Calculated properties

| Compound | Space group | System | Method | Remark | Result |
|---|---|---|---|---|---|
| BOC(CF3)(CHC(CF3)(O))(ads) on Ir(211) | - | - | r2SCAN+rVV10//rev-vdW-DF2 | the same calculation in rev-vdW-DF2 missed its lab check | formation energy (against BH3(g), H2O(g), CH4(g), HF(g) and H2(g)) 5.23 eV |
| dissociative (e,2e) reaction of gas-phase RuCl2(CO)2 leading to neutral RuCl(CO)2 and the Cl⁺ ion | - | - | r2SCAN-D4//ωB97X-D3(BJ) | not checked against measurements | thermochemical threshold energy at 0 K 16.01 eV |
| rhombohedral La2Zn17 | R-3m, rhombohedral | cell and coordinates from the r²SCAN meta-GGA | r2SCAN + Boltzmann transport with a constant mean free path | this method missed its lab check; the bands' parts of the mean Hall coefficient nearly cancel, so unequal scattering could change even its sign | ordinary weak-field Hall coefficient at 295 K (negative if electron-like) (field along a) 2.48 ×10⁻¹⁰ m³/C; ordinary weak-field Hall coefficient at 295 K (negative if electron-like) (field along c) 4.04 ×10⁻¹⁰ m³/C; ordinary weak-field Hall coefficient at 295 K (negative if electron-like) (averaged over directions) 3.00 ×10⁻¹⁰ m³/C |
| Pt(CH2CHCH2)2* + H* → Pt(CH2CHCH2)* + CH3CHCH2* on the Si-terminated PtSi(011) surface (b < a < c) | - | - | optB88-vdW//rev-vdW-DF2 | this method puts whole depositions too far uphill | reaction energy (each species adsorbed separately) -0.01 eV |
| B substituting for Si at the coincidence interface of tetragonal WSi2(110) with Ta-terminated WC-type TaN(0001) | - | one solute per 0.71 nm² of interface, lattice-matched at 4:9 surface cells with a 0.2° twist, mismatch strain of 3.1% and 2.3% taken up by TaN | RPBE | the same calculation in r2SCAN missed its lab check; an idealized interface, with no sites tried inside the TaN; the conductor would break within itself first | Rice-Wang change in the work of separation per solute atom (negative if embrittling) (solute on the WSi2 fracture surface) 0.89 eV |
| bare W(110) slab | - | reaction Hf(NEtMe)4 → Hf(NEtMe)3* + NEtMe* (Hf(NEtMe)4 = tetrakis(ethylmethylamido)hafnium) at a full inhibitor layer of ethanol (bound by EtOH → C2H5O* + ½ H2; 6.7 per nm²), 1.48 nm² surface unit cell | r2SCAN+rVV10 | not checked against measurements; from a constrained structure, not a true saddle; the inhibitors move aside, over an unknown barrier | transition-state energy (relative to the separated reactants) 4.91 eV; activation barrier (from the adsorbed state) 5.72 eV; shift of the transition-state energy by the inhibitor (inhibited less uninhibited surface, each at its best site) 8.18 eV |
| hexagonal LuRh3B2 | P6/mmm, hexagonal | cell and coordinates from the r²SCAN meta-GGA | DFT (r2SCAN) | - | ballistic conductance per area (across the (0001) plane) 0.978 ×10¹⁵ S/m²; ballistic conductance per area (across the (10-10) plane) 0.321 ×10¹⁵ S/m²; ballistic conductance per area (across the (11-20) plane) 0.325 ×10¹⁵ S/m²; ballistic conductance per area (across the (10-11) plane) 0.835 ×10¹⁵ S/m² |
| bare Rh(111) | - | O atom (in O2; bonded to O, and to 2 Rh of the surface) of reacted O3 (split into O (on Rh) and O2 (on Rh)), coverage 1.01 per nm² | PBEsol ΔSCF on r2SCAN+rVV10 geometries | not checked against measurements; other products may be lower | core-level O 1s binding-energy shift (relative to O bonded to O in gaseous O3, after adding the adsorbate-free surface's work function) -4.85 eV |
| α-cristobalite SiO2(101) with single silanols (one OH per surface Si) at 4.9 per nm² | - | reaction O-Zr(C5H5)(NMe2)2* + H2O → O-Zr(C5H5)(NMe2)(OH)* + HNMe2 (co-reactant's ligand exchange; following O-H* + ZrCp(NMe2)3 → O-Zr(C5H5)(NMe2)2* + HNMe2; the grafted Zr is bonded to one O of the surface), surface cell area 1.63 nm² | RPBE//r2SCAN+rVV10 | r2SCAN+rVV10 missed its lab check on barriers; a barrierless path may exist | activation barrier (from the adsorbed state) 0.65 eV; transition-state energy (relative to the separated reactants) 0.37 eV; reverse barrier (from the adsorbed products) 0.67 eV; overall barrier (largest rise from any state to a later one, desorption included) 0.65 eV |
| Si | - | (B_Si–In_Si) defect complex, charge -1, spin 1/2, about C3v symmetry, nucleus: In with 1 B at 2.46 Å and 3 Si at 2.56 Å, part of the defect, 2.46 Å from the atom with the most spin | DD-PBE0 on HSE06 geometries | - | net spin on the atom (in its Voronoi cell) 0.096 electrons |
| a-MoO3 surface (4.1 OH nm⁻²) representing the native oxide of molybdenum | - | reaction OH* + AcOH → OAc* + H2O (AcOH = acetic acid), 1.46 nm² periodic slab, gas held at 10 Pa | transition-state theory on rev-vdW-DF2//r2SCAN+rVV10 | this method missed its lab check on sticking probabilities; a lower path may exist; one patch of a glass that a learned potential made | log10 of the net rate per site in s⁻¹, ignoring competing reactions (150 °C) 2.6; log10 of the net rate per site in s⁻¹, ignoring competing reactions (250 °C) 2.2; log10 of the net rate per site in s⁻¹, ignoring competing reactions (350 °C) 1.8; log10 of the net rate per site in s⁻¹, ignoring competing reactions (450 °C) 1.4 |
| InP | - | Rh_In | DD-RSH-CAM | - | distance from the Rh atom to its nearest neighbour, P (charge +2) 2.27 Å; displacement of the Rh atom from the lattice site (charge +2) 0.07 Å; distance from the Rh atom to its nearest neighbour, P (charge 0) 2.29 Å; displacement of the Rh atom from the lattice site (charge 0) 0.21 Å; distance from the Rh atom to its nearest neighbour, P (charge -1) 2.39 Å; displacement of the Rh atom from the lattice site (charge -1) 0.05 Å |
| CH3CCH* dissociation to CH2CCH* + H* at the (111) surface of copper | - | - | RPBE//rev-vdW-DF2 | - | activation barrier from the adsorbed reactant 1.57 eV; energy of the transition state relative to the gas-phase reactant 1.10 eV |
| O at an interstitial site in low-density amorphous InGaZnO4, ρ = 5.53 g cm⁻³ | - | at a site where it rests at charge 0 as a peroxide ion, with O bonded to Zn at 2.00 Å, Ga at 2.05 Å, In at 2.38 Å, and O bonded to Zn at 1.97 Å, Zn at 2.11 Å, Fermi level at the conduction band minimum, against ½O2 | HSE06 (relaxed in HSE06) | a learned potential made the glass; not checked against measurements, and a related check on crystals missed; one site in one model | formation energy (charge 0) 1.00 eV |
| gas-phase ion-pair formation e⁻ + SiEt(OMe) → Si(OMe)⁺ + C2H5⁻ + e⁻ | - | - | ωB97M-V//ωB97X-D3(BJ) | not checked against measurements | thermochemical threshold energy at 0 K 9.28 eV |
| CH3OH/Mo(110) with 1.7 preadsorbed C6H5C2H5 per nm² | - | 1.75 nm² cell, PhEt: ethylbenzene | optB88-vdW//rev-vdW-DF2 | the same calculation in rev-vdW-DF2 missed its lab check on clean surfaces; the search may have missed a lower arrangement of the layer; the clean surface's cell may differ in width | change in adsorption energy from the clean surface (positive if weaker) 0.20 eV |
| beta-Si3N4 | P6_3/m, hexagonal | S_N, N site with 3 Si ligands, mean bond length 1.73 Å, net spin moment 1 μB when the charge is 0 and 0 μB when it is -1 | hybrid DFT (HSE06) | one charge is never the lowest (negative U); such barriers missed their lab check, and real ones can be far lower | classical capture barrier from the configuration-coordinate curves (electron capture at charge 0) 0.10 eV; Marcus capture barrier (electron capture at charge 0) 0.12 eV; Marcus capture barrier (hole capture at charge -1) 1.02 eV |
| reaction of HF with the arsenic-doped oxide model cluster SiF3-OAs(OH)2 in water that breaks the Si–O bond | - | 3 additional explicit water molecules, 1 M etchant, associative mechanism | LC-ωPBE-D3(BJ)/SMD//B3LYP-D4 | this method missed its lab check | Gibbs energy of the fifth transition state relative to the separated reactants (Si-O breaks, 25 °C) 16.2 kJ/mol; Gibbs energy of the product complex relative to the separated reactants (25 °C) -16.7 kJ/mol |
| the reaction TiNBr2* + H* → TiNBr* + HBr* on N/Ti-terminated TiN(100) | - | - | harmonic transition-state theory on rev-vdW-DF2 | this method missed its lab check on barriers; freeing the products takes more than this barrier; only an estimate, as no saddle converged; a reactant or product has no intact minimum | log10 of the forward rate constant in s⁻¹ (200 °C, per site at unit coverages) -8.7; log10 of the forward rate constant in s⁻¹ (300 °C, per site at unit coverages) -4.7; log10 of the forward rate constant in s⁻¹ (400 °C, per site at unit coverages) -1.9 |
| amorphous ternary oxide containing gallium and zinc in a mole ratio of 5 to 1 | - | Ga atom (neighbours O at 1.81, 1.85 and 1.86 Å; H at 1.57 Å; nearest metal Zn at 3.10 Å; 1.57 Å from the defect) at an O vacancy holding two H (charge +1; as two H on metals; the missing O was bonded to 2 Ga and 2 Zn; nearest metals Ga at 2.0 Å, Zn at 2.0 Å, Zn at 2.3 Å, Ga at 2.4 Å and Ga at 3.3 Å) | HSE06 on r2SCAN geometries | a learned potential made the glass; this form is never the stable one in HSE06 | net s spin on the atom (in its PAW sphere) 0.008 electrons; net p spin on the atom (in its PAW sphere) 0.016 electrons; net d spin on the atom (in its PAW sphere) 0.003 electrons |
| CoSi2(111) without adsorbates, its outer trilayer consisting of one Co plane between two Si planes | - | surface Co atom (bonded to 2 H and 7 Si; 0.3 Å below the adsorbate-free surface's top heavy atom) beside reacted H2 (split into 2 × H (on Co and Si)), θ = 0.91 nm⁻² | RPBE ΔSCF on r2SCAN+rVV10 geometries | its lab check passed, but had no case like this; other products may be lower | core-level Co 2p3/2 binding-energy shift (relative to the substrate's own line) 0.08 eV |
| amorphous Al2O3 film with TiN(001) top and bottom electrodes and 5.2 × 10¹⁴ cm⁻² of extra oxygen | - | N atom (bonded to 5 Ti at 2.04 to 2.17 Å; 4.0 Å from the defect's centre; in the electrode's outer plane) at La on Al's site (3.6 Å into the amorphous Al2O3 from the electrode's outer plane) in a stack | PBEsol ΔSCF on r2SCAN geometries | atoms' shifts narrowly missed their lab check; one small model of the interface; the stack has a lower, rebuilt form; includes a wider rearrangement of the stack; atoms move off their sites | core-level N 1s binding energy (from the Fermi level, calibrated to one measured line) 396.55 eV; core-level N 1s binding-energy shift (relative to the mean line inside the electrode without the defect) -0.95 eV; initial-state part of the N 1s shift (relative to the mean line inside the electrode without the defect) -0.84 eV; final-state (screening) part of the N 1s shift (relative to the mean line inside the electrode without the defect) -0.11 eV |
| a-In–Ga–Zn–O with cation ratio In:Ga:Zn = 4:2:3 | - | In atom (bonded to 5 O; to 6 O without the defect; 3.64 Å from the defect) at interstitial H (charge -1; as H on metal; nearest metals In at 1.8 Å, In at 2.1 Å, Zn at 2.5 Å, Ga at 2.5 Å and Zn at 3.2 Å) | LAK on r2SCAN geometries | such values missed their lab check, which had only other elements; a learned potential made the glass; usually not the lowest form at this charge | quadrupole coupling C_Q of ¹¹⁵In 208 MHz |
| a-In–Ga–Zn–O with cation ratio In:Ga:Zn = 5:1:6 | - | Ga atom (bonded to 4 O; 3.29 Å from the defect) at interstitial H (charge -1; as H on metal; nearest metals Zn at 1.9 Å, In at 2.0 Å, In at 2.2 Å, Zn at 3.2 Å and Ga at 3.3 Å) | DFT (r2SCAN) | such values missed their lab check; a learned potential made the glass; usually not the lowest form at this charge | quadrupole coupling C_Q of ⁷¹Ga 17.9 MHz; field-gradient asymmetry η 0.48 |
| a shorted capacitor of polar (Pca21) Hf0.5Zr0.5O2 (001) between W(110) electrodes | - | 8 cation planes thick, ordered alloy, bcc W strained to fit the film, abrupt single-domain model, polarization counted from cubic fluorite | r2SCAN+rVV10 | this method missed its lab check; includes any change in the interface's bonding | change in the electron barrier on polarization switching (pointing away from the electrode minus toward it) -0.27 eV; change in the electron barrier on polarization switching (pointing away from the electrode minus toward it, scaled to a thick film) -0.25 eV; effective screening length -0.020 Å |
| perovskite SrTiO3 with 1 In for Ti and 1 Nb for Ti in 4 formula units | - | lowest arrangement found, stress-free, space group P1, pseudocubic axes a ≤ b ≤ c | PBEsol on r2SCAN+rVV10 geometries | not checked against measurements | mean Born effective charge of O along a -2.81 e; mean Born effective charge of O along b -2.82 e; mean Born effective charge of O along c -2.89 e |
| w-AlN | - | biaxially strained (+1%) (0001) film, monodomain state | r2SCAN+rVV10 | - | clamped-ion piezoelectric constant e33 -0.38 C/m²; internal-strain part of the piezoelectric constant e33 2.07 C/m²; clamped-ion elastic constant C33 453 GPa |
| NiSb3 | Im-3 | r2SCAN structure | LAK + Boltzmann transport with a constant mean free path | not checked against measurements | transverse orbital magnetoresistance Δρ/ρ (averaged over three axes, with field times mean free path at 100 T nm) 3.5 %; transverse orbital magnetoresistance Δρ/ρ (averaged over three axes, with field times mean free path at 1000 T nm) 49 %; longitudinal orbital magnetoresistance Δρ/ρ (averaged over three axes, with field times mean free path at 100 T nm) 1.5 %; longitudinal orbital magnetoresistance Δρ/ρ (averaged over three axes, with field times mean free path at 1000 T nm) 17 % |
| a-In–Ga–Zn–O with cation ratio In:Ga:Zn = 5:1:3 | - | O atom (bonded to 3 In and 1 Zn; 3.06 Å from the defect) at an O vacancy (charge 0; the missing O was bonded to 3 In; nearest metals In at 2.0 Å, Zn at 2.2 Å, In at 2.4 Å, In at 2.5 Å and In at 2.9 Å) | LAK on r2SCAN geometries | such values missed their lab check; a learned potential made the glass; the structure isn't a minimum in HSE06; it may ionize in a larger cell | quadrupole coupling C_Q of ¹⁷O 2.61 MHz |
| gaseous Ge(CH2Ph)Cl3 | - | name: (benzyl)trichlorogermane | ωB97X-D3(BJ) | - | Ge-C distance (center to ligand) 1.935 Å; Ge-Cl distance (center to ligand) 2.131 Å; C-Ge-Cl angle 111 degrees; smallest Cl-Ge-Cl angle 107 degrees; largest Cl-Ge-Cl angle 108 degrees |
| HF on clean NiO(100) | - | coverage 0.73 per nm², reacted: split into F (on Ni) and H (on O), 1 F-H bond opened | rev-vdW-DF2//r2SCAN+rVV10 | not checked against measurements; no Hubbard U; other products may be lower | reactive adsorption energy from the gas (negative if exothermic) -0.53 eV |
| dissociative electron capture by gaseous La(SiH3)Cl2 to form the LaCl2⁻ anion and neutral SiH3 | - | - | B2GP-PLYP-D3(BJ)//ωB97X-D3(BJ) | not checked against measurements | thermochemical threshold energy at 0 K 1.05 eV |